Within DFT (PBEsol), Zr6CuCd2 (P-62m) is found to have a density of 7.46 g/cm³, an energy above competing phases of 96 meV/atom and a states at Fermi level of 1.38 per eV per atom.
α-Ta2C (P-3m1) (spin-orbit: if heavy) was studied in the Boltzmann equation for a metal (on r2SCAN's electron-phonon coupling, with PBEsol's spin-orbit correction), where its phonon-limited resistivity at 300 K in r2SCAN, with any correction for spin-orbit coupling equals 26.74 μΩ cm, its phonon-limited resistivity at 300 K along the best direction in r2SCAN, with any correction for spin-orbit coupling equals 21.85 μΩ cm, its ratio of the highest to the lowest resistivity by direction in r2SCAN, with any correction for spin-orbit coupling equals 1.38, its mean free path of electrons at 300 K in r2SCAN, with any correction for spin-orbit coupling equals 14.0 nm, its Drude lifetime of the electrons at 300 K equals 24.6 fs and its resistivity at 300 K of a square wire 8 nm wide in r2SCAN, with any correction for spin-orbit coupling equals 55.1 μΩ cm.
InGa3O6 (Cm) was studied in r2SCAN meta-GGA, where its density equals 5.97 g/cm³, its energy above competing phases equals 96 meV/atom and its cohesive energy equals 4.73 eV/atom.
Within HSEsol, Tl2Hg4AlBr4Cl5 (P1) is found to have a theoretical least direct gap of 3.86 eV, a theoretical band gap with spin-orbit coupling of 3.70 eV, a density of 5.47 g/cm³ and an energy above competing phases of 31 meV/atom.
Within HSE06 hybrid DFT, K6Ta3Nb3O12(BO3)4 (Pm) is found to have a theoretical band gap of 3.9 eV.
Within optB86b-vdW, Pt2ZnGa (P4/mmm) is found to have a density of 14.96 g/cm³ and a states at Fermi level of 0.222 per eV per atom.
Within r2SCAN+rVV10, ZnSiAs2 (I212121) is found to have an energy of formation of -0.2 eV per atom. Measurements on ZnSiAs2 (I-42d) find a formation enthalpy of -92.9 kJ/mol, or -0.241 eV/atom.
Within r2SCAN+U, Pb2MoO4 (P-421c) is found to have a bulk modulus of 43 GPa.